DFT results

- pristine Ru(0001), tricarbonyl(trimethylenemethane)ruthenium adsorbed on a full inhibitor layer of 2,2,6,6-tetramethyl-3,5-heptanedione (enol) (bound by Hthd → C11H19O2* + ½ H2; 1.9 per nm²), in-plane cell area 1.57 nm²: transition-state theory on optB88-vdW//r2SCAN+rVV10 (remark: not checked against measurements; the adsorbed precursor has a lower state, perhaps behind a barrier; with estimated vibrations) Arrhenius desorption activation energy of the intact molecule at 250 °C 0.62 eV, common logarithm of k_des in s⁻¹ for the molecularly adsorbed species leaving intact at 150 °C 10.1, common logarithm of k_des in s⁻¹ for the molecularly adsorbed species leaving intact at 250 °C 11.6, common logarithm of k_des in s⁻¹ for the molecularly adsorbed species leaving intact at 350 °C 12.5
- amorphous In-Ga-Zn oxide (In:Ga:Zn = 10:1:1), O atom (neighbours In at 2.12 Å (which has 6 O), In at 2.19 Å (6 O), In at 2.20 Å (6 O)), defect-free, quenched sample 1, 1 eV broadening, energy scale calibrated to ZnO's measured peak: r2SCAN with half a core hole (remark: such values missed their lab check; a learned potential made the glass) onset energy of the oxygen K-edge NEXAFS spectrum at the 0.25 Mb level 530.99 eV, O K-edge XAS centroid (528–548 eV) 538.28 eV, O K-edge XANES peak energy (peak 1 of 2) 533.4 eV, O K-edge XAS peak position (peak 2 of 2) 537.5 eV
- NbCl3⁻ formation by electron attachment to gas-phase NbFCl3 with loss of a neutral fluorine atom: r2SCAN-D4//ωB97X-D3(BJ) (remark: not checked against measurements) thermochemical onset at 0 K 3.68 eV
- Al(CH3CH(CH2)CH3)3Br adsorbed on Al-terminated Al3Ta(110): rev-vdW-DF2 minimum bond length from adsorbed-species bromine to surface aluminum 2.52 Å, Al–Br bond distance in the adsorbate 2.60 Å, longest Al-C bond length in the adsorbate 2.04 Å, max. C-C bond length (adsorbate) 1.54 Å